Computed values

LDA predicts that LiYAu4 [No. 216] has a rigidity modulus of 42 GPa and a Young modulus of 114 GPa.
r2SCAN predicts that Rb3Ta2As4O12I [No. 148] has a rigidity modulus of 20 GPa and a Young modulus of 47 GPa.
r2SCAN gives Y2ScIrO6 [No. 14] a rigidity modulus of 77 GPa and a Young modulus of 206 GPa.
r2SCAN predicts that o'-P2O5 [Pnma] has a rigidity modulus of 40 GPa and a Young modulus of 93 GPa. Measurements on P2O5 (amorphous) find a shear modulus of 12.1 GPa and a Young's modulus of 31.3 GPa (293 K).